Computed values

Zn$_4$CdMg$_2$O$_7$ (R3m) by SOGGA (remark: doubtful: it includes the strain energy of another functional's geometry) -> formation energy -1.66 eV per atom
Mn$_4$NO (I4$_1$md) by optB86b-vdW (remark: not the ground state; doubtful: it includes the strain energy of another functional's geometry) -> formation energy -0.42 eV per atom
Fe5Si (Cmmm) by DFT (PBEsol) -> formation energy -0.22 eV per atom
CrZnF$_6$ (R$\bar{3}$) by r²SCAN-L (remark: doubtful: it includes the strain energy of another functional's geometry) -> formation energy -2.52 eV per atom
SbGa$_2$NAs$_2$ (Imm2) by HSE06 hybrid DFT (remark: doubtful: it includes the strain energy of another functional's geometry) -> formation energy 0.10 eV per atom
AuScHg (P$\bar{6}$2m) by DFT-LDA (remark: doubtful: it includes the strain energy of another functional's geometry) -> formation energy -0.64 eV per atom
Hf3FeCo2 (P-3m1) by DFT (PBEsol) -> formation energy -0.40 eV per atom
Ir$_2$CoLa$_6$Ba$_3$ (P$\bar{3}$1m) by MACE-MPA-0 (machine-learned potential) -> formation energy -0.34 eV per atom
Cu$_7$Rh (P$\bar{6}$m2) by r2SCAN meta-GGA -> formation energy 0.23 eV per atom
Sn$_3$Cd$_2$CuO$_6$ (P4mm) by rev-vdW-DF2 -> formation energy -1.03 eV per atom
CoMoTiMn (P4mm) by PET-OMat-S (machine-learned potential) -> formation energy -0.11 eV per atom
double perovskite strontium copper tungstate by r²SCAN+rVV10 (remark: doubtful: it includes the strain energy of another functional's geometry) -> formation energy -2.54 eV per atom
CsMgF3 (Pm-3m), started as Pm-3m by DFT-LDA -> formation energy -3.48 eV per atom
Cr$_8$Nb (I4/mmm) by PET-OMat-S (machine-learned potential) -> formation energy 0.06 eV per atom
Nb6C3N (R3) by PET-MAD-S 1.6 (machine-learned potential) -> formation energy -0.81 eV per atom
AuPd$_4$Ba$_2$Sb$_3$ (P$\bar{4}$m2) by r²SCAN+SOC -> formation energy -0.80 eV per atom